| formula | case | method | remark | result |
|---|---|---|---|---|
| InN:Si (P63mc, [Si] = 2.0×10²¹ cm⁻³, 6.25% of In sites) | periodic array of neutral dopants, at the undoped r2SCAN lattice, no spin-orbit coupling | LAK on r2SCAN geometries | the same calculation in HSE06 missed its lab check | absorption-edge blueshift of the pristine host in the rigid-band approximation (RBA) at equivalent electron doping 2.276 eV; m*e,opt of the undoped host in the RBA at matched carrier density 0.556 mₑ; bare plasma frequency ωp of the pristine host under rigid-band n-type doping to the same carrier density 2.23 eV |
| InSb (F-43m) at a substitutional S doping level of 4.5×10²⁰ cm⁻³ (Sb-site dopant fraction x = 3.12%) | periodic array of neutral dopants, at the undoped r2SCAN+rVV10 lattice, no spin-orbit coupling | DFT-r2SCAN | the same calculation in HSE06 missed its lab check | absorption-edge blueshift of the pristine host in the rigid-band approximation (RBA) at equivalent electron doping 1.016 eV; m*e,opt of the undoped host in the RBA at matched carrier density 0.181 mₑ; bare plasma frequency ωp of the pristine host under rigid-band n-type doping to the same carrier density 1.86 eV |
| InN (space group P6_3mc) doped with 4.5×10²⁰ cm⁻³ of Se replacing 1.39% of the N atoms | periodic array of neutral dopants, at the undoped r2SCAN lattice, no spin-orbit coupling | DFT-r2SCAN | the same calculation in HSE06 missed its lab check | absorption-edge blueshift of the pristine host in the rigid-band approximation (RBA) at equivalent electron doping 1.357 eV; m*e,opt of the undoped host in the RBA at matched carrier density 0.334 mₑ; bare plasma frequency ωp of the pristine host under rigid-band n-type doping to the same carrier density 1.36 eV |
| InAs (F-43m) at a substitutional Ca doping level of 5.6×10²⁰ cm⁻³ (In-site dopant fraction x = 3.12%) | periodic array of neutral dopants, at the undoped r2SCAN+rVV10 lattice, no spin-orbit coupling | TASK on r2SCAN geometries | the same calculation in HSE06 missed its lab check | absorption-edge blueshift of the pristine host in the rigid-band approximation (RBA) at equivalent hole doping 0.365 eV; Drude effective mass for an equal density of holes in the rigid bands of the undoped host 0.460 mₑ; rigid-band unscreened plasma energy of the pristine host at equal hole density 1.29 eV |
| CdTe (F-43m) at a substitutional P doping level of 4.5×10²⁰ cm⁻³ (Te-site dopant fraction x = 3.12%) | periodic array of neutral dopants, at the undoped r2SCAN+rVV10 lattice, no spin-orbit coupling | LAK on r2SCAN geometries | the same calculation in HSE06 missed its lab check | absorption-edge blueshift of the pristine host in the rigid-band approximation (RBA) at equivalent hole doping 0.250 eV; Drude effective mass for an equal density of holes in the rigid bands of the undoped host 0.619 mₑ; rigid-band unscreened plasma energy of the pristine host at equal hole density 1.00 eV |
| InSb (F-43m) at a substitutional Si doping level of 4.5×10²⁰ cm⁻³ (In-site dopant fraction x = 3.12%) | periodic array of neutral dopants, at the undoped r2SCAN+rVV10 lattice, no spin-orbit coupling | TASK on r2SCAN geometries | the same calculation in HSE06 missed its lab check; the sampled k-points may miss some valleys | shift of the absorption edge to higher energy in the dopant-free host with the same number of extra electrons in jellium 1.076 eV; m*_opt (undoped host + jellium, same electron concentration) 0.191 mₑ; unscreened Drude plasma energy with the dopants replaced by jellium at the same free-electron density 1.80 eV |
| InGaZnO4 (R3m) with Ge on 4% of the Zn sites (4.9×10²⁰ cm⁻³) | crystal with Ga and Zn in separate layers, periodic array of neutral dopants, at the undoped r2SCAN lattice, no spin-orbit coupling | LAK on r2SCAN geometries | the same calculation in HSE06 missed its lab check | absorption-edge blueshift of the pristine host in the rigid-band approximation (RBA) at equivalent electron doping 1.119 eV; m*e,opt of the undoped host in the RBA at matched carrier density 0.417 mₑ; bare plasma frequency ωp of the pristine host under rigid-band n-type doping to the same carrier density 1.80 eV |
| InN (P63mc) with Ge on 1.39% of the In sites (4.5×10²⁰ cm⁻³) | periodic array of neutral dopants, at the undoped r2SCAN lattice, no spin-orbit coupling | DFT-r2SCAN | the same calculation in HSE06 missed its lab check | shift of the absorption edge to higher energy in the dopant-free host with the same number of extra electrons in jellium 1.351 eV; m*_opt (undoped host + jellium, same electron concentration) 0.334 mₑ; unscreened Drude plasma energy with the dopants replaced by jellium at the same free-electron density 1.36 eV |
| GaAlAs2 (P-4m2) with C on 6.25% of the As sites (1.4×10²¹ cm⁻³) | ordered alloy, periodic array of neutral dopants, at the undoped r2SCAN lattice, no spin-orbit coupling | LAK on r2SCAN geometries | the same calculation in HSE06 missed its lab check | absorption-edge blueshift of the pristine host in the rigid-band approximation (RBA) at equivalent hole doping 0.330 eV; Drude effective mass for an equal density of holes in the rigid bands of the undoped host 0.526 mₑ; rigid-band unscreened plasma energy of the pristine host at equal hole density 1.89 eV |
| wurtzite CdSe (P6₃mc) with an I-for-Se substitution of 6.25%, 1.1×10²¹ per cm³ | periodic array of neutral dopants, at the undoped r2SCAN+rVV10 lattice, no spin-orbit coupling | DFT-r2SCAN | the same calculation in HSE06 missed its lab check | absorption-edge blueshift of the pristine host in the rigid-band approximation (RBA) at equivalent electron doping 1.556 eV; m*e,opt of the undoped host in the RBA at matched carrier density 0.470 mₑ; bare plasma frequency ωp of the pristine host under rigid-band n-type doping to the same carrier density 1.80 eV |
| ZnTe (F-43m) at a substitutional As doping level of 2.8×10²⁰ cm⁻³ (Te-site dopant fraction x = 1.56%) | periodic array of neutral dopants, at the undoped r2SCAN+rVV10 lattice, no spin-orbit coupling | TASK on r2SCAN geometries | the same calculation in HSE06 missed its lab check | upward shift of the absorption onset energy 0.151 eV; hole conductivity effective mass 0.532 mₑ; Drude plasma frequency 0.849 eV |
| F-43m phase of GaSb with S-for-Sb substitution at 6.25% of the Sb positions (doping level 1.1×10²¹ cm⁻³) | periodic array of neutral dopants, at the undoped r2SCAN+rVV10 lattice, no spin-orbit coupling | DFT-r2SCAN | the same calculation in HSE06 missed its lab check | absorption-edge blueshift of the pristine host in the rigid-band approximation (RBA) at equivalent electron doping 0.712 eV; m*e,opt of the undoped host in the RBA at matched carrier density 0.204 mₑ; bare plasma frequency ωp of the pristine host under rigid-band n-type doping to the same carrier density 2.72 eV |